Computed values

Within r2SCAN+rVV10, Ra(H<sub>2</sub>PO<sub>2</sub>)<sub>2</sub> [Ccce, orthorhombic] is found to have a mean Ra Bader volume of 28.1 Å3, a mean H Bader volume of 9.8 Å3, a mean P Bader volume of 4.8 Å3 and a mean O Bader volume of 18.0 Å3. CsLi<sub>2</sub>SbS<sub>4</sub> [I-42m, tetragonal] was studied in r2SCAN+rVV10, where its mean Cs Bader volume equals 33.8 Å3, its mean Li Bader volume equals 4.5 Å3, its mean Sb Bader volume equals 18.7 Å3 and its mean S Bader volume equals 37.2 Å3. CrP<sub>4</sub>O<sub>11</sub> [P2<sub>1</sub>/c, monoclinic] was studied in r2SCAN+U, where its mean Cr Bader volume equals 10.7 Å3, its mean P Bader volume equals 2.9 Å3 and its mean O Bader volume equals 16.8 Å3. Within r2SCAN+rVV10, HgMnAl4Se8 [P-4] is found to have a mean Hg Bader volume of 25.5 Å3, a mean Mn Bader volume of 15.3 Å3, a mean Al Bader volume of 6.3 Å3 and a mean Se Bader volume of 35.7 Å3. Within DFT (r2SCAN), Hf5PdSn3 [P63/mcm] is found to have a mean Hf Bader volume of 16.5 Å3, a mean Pd Bader volume of 21.2 Å3 and a mean Sn Bader volume of 27.8 Å3. Ag<sub>2</sub>TaSe<sub>4</sub> [P-42m, tetragonal] was studied in r2SCAN+rVV10, where its mean Ag Bader volume equals 22.9 Å3, its mean Ta Bader volume equals 15.0 Å3 and its mean Se Bader volume equals 34.3 Å3. Within r2SCAN+U, BaSrCoF<sub>6</sub> [P-31c, trigonal] is found to have a mean Ba Bader volume of 26.7 Å3, a mean Sr Bader volume of 17.4 Å3, a mean Co Bader volume of 9.3 Å3 and a mean F Bader volume of 17.6 Å3. Ba<sub>5</sub>As<sub>4</sub> [Cmce, orthorhombic] was studied in r2SCAN+rVV10, where its mean Ba Bader volume equals 29.4 Å3 and its mean As Bader volume equals 40.8 Å3. Within DFT (r2SCAN), Ba<sub>2</sub>Zn<sub>4</sub>SnSi<sub>3</sub> [P-4m2, tetragonal] is found to have a mean Ba Bader volume of 25.2 Å3, a mean Zn Bader volume of 17.0 Å3, a mean Sn Bader volume of 26.3 Å3 and a mean Si Bader volume of 24.2 Å3. Within DFT (r2SCAN), Cr<sub>2</sub>Te<sub>3</sub> [P-31c, trigonal] is found to have a mean Cr Bader volume of 12.4 Å3 and a mean Te Bader volume of 34.6 Å3. Within r2SCAN+U+rVV10, Ag<sub>2</sub>MoCl<sub>6</sub> [P-1, triclinic] is found to have a mean Ag Bader volume of 20.7 Å3, a mean Mo Bader volume of 12.3 Å3 and a mean Cl Bader volume of 25.6 Å3. MgCrZn<sub>4</sub> [F-43m, cubic] was studied in DFT (r2SCAN), where its mean Mg Bader volume equals 6.1 Å3, its mean Cr Bader volume equals 16.5 Å3 and its mean Zn Bader volume equals 17.1 Å3. Sr<sub>4</sub>Pd<sub>2</sub>Al<sub>3</sub> [C2/m, monoclinic] was studied in DFT (r2SCAN), where its mean Sr Bader volume equals 25.8 Å3, its mean Pd Bader volume equals 34.7 Å3 and its mean Al Bader volume equals 27.8 Å3. TiMnRuSn [I-4m2, tetragonal] was studied in DFT (r2SCAN), where its mean Ti Bader volume equals 10.5 Å3, its mean Mn Bader volume equals 13.2 Å3, its mean Ru Bader volume equals 20.6 Å3 and its mean Sn Bader volume equals 18.9 Å3. Within r2SCAN+rVV10, C8H6AgNO2 [P21/c] is found to have a mean Ag Bader volume of 23.9 Å3, a mean C Bader volume of 9.3 Å3, a mean O Bader volume of 15.3 Å3, a mean N Bader volume of 12.5 Å3 and a mean H Bader volume of 5.4 Å3. Zr<sub>2</sub>Mn<sub>5</sub>B<sub>4</sub> [Fmmm, orthorhombic] was studied in DFT (r2SCAN), where its mean Zr Bader volume equals 13.1 Å3, its mean Mn Bader volume equals 11.6 Å3 and its mean B Bader volume equals 10.6 Å3.